Simulation summary

crystal  space group  functional  result
CuAg4  P4/nmm  r2SCAN  average Bader charge of Cu 0.05 e; average Bader charge of Ag -0.01 e
La8PtAs3Te4  R-3m  r²SCAN+rVV10  average Bader charge of La 1.59 e; average Bader charge of Pt -2.04 e; average Bader charge of As -1.78 e; average Bader charge of Te -1.34 e
GeSF2  Pnna  r²SCAN+rVV10  average Bader charge of Ge 2.06 e; average Bader charge of S -0.67 e; average Bader charge of F -0.70 e
Ba4RuCuZn2 intermetallic  P-6m2  r²SCAN+rVV10  average Bader charge of Ba 0.76 e; average Bader charge of Ru -1.23 e; average Bader charge of Cu -0.82 e; average Bader charge of Zn -0.50 e
LaAu4Al4 intermetallic  P4_2/nmc  r2SCAN  average Bader charge of La 1.64 e; average Bader charge of Au -2.11 e; average Bader charge of Al 1.70 e
HfCuAu intermetallic  I4mm  r2SCAN  average Bader charge of Hf 1.64 e; average Bader charge of Cu -0.41 e; average Bader charge of Au -1.23 e
MgTaPd2  P4/mmm  r2SCAN  average Bader charge of Mg 1.56 e; average Bader charge of Ta 1.04 e; average Bader charge of Pd -1.30 e
C5H4Br13Cu5N  P-1  r²SCAN+rVV10  average Bader charge of N -1.34 e; average Bader charge of H 0.24 e; average Bader charge of Cu 0.82 e; average Bader charge of C 0.22 e; average Bader charge of Br -0.37 e
cadmium palladium bromide (CdPdBr5)  C2/c  r²SCAN+rVV10  average Bader charge of Cd 1.07 e; average Bader charge of Pd 0.63 e; average Bader charge of Br -0.34 e
Mg2Ti2Ir3  R-3m  r2SCAN  average Bader charge of Mg 1.54 e; average Bader charge of Ti 1.52 e; average Bader charge of Ir -2.04 e
RuIr2 intermetallic  Immm  r2SCAN  average Bader charge of Ru 0.31 e; average Bader charge of Ir -0.16 e
CaNi6Sn6 intermetallic  Immm  r2SCAN  average Bader charge of Ca 1.28 e; average Bader charge of Ni -0.31 e; average Bader charge of Sn 0.10 e
Nb4GeC2Sb  P-6m2  r2SCAN  average Bader charge of Nb 1.37 e; average Bader charge of Ge -0.94 e; average Bader charge of C -1.87 e; average Bader charge of Sb -0.80 e
strontium tungsten oxide (Sr2WO5)  Cmcm  r2SCAN  average Bader charge of Sr 1.62 e; average Bader charge of W 3.16 e; average Bader charge of O -1.28 e
Cs3Ba(AsO4)2  C2/m  r2SCAN  average Bader charge of Cs 0.87 e; average Bader charge of Ba 1.67 e; average Bader charge of As 2.76 e; average Bader charge of O -1.23 e
potassium thallium protactinium chloride (KTlPaCl6)  P-31c  r²SCAN+rVV10  average Bader charge of K 0.87 e; average Bader charge of Tl 0.80 e; average Bader charge of Pa 2.49 e; average Bader charge of Cl -0.69 e